Computed values

## langbeinite-type Rb2Cd2S3O12
r²SCAN results
distance to the next valence band: 0.00 eV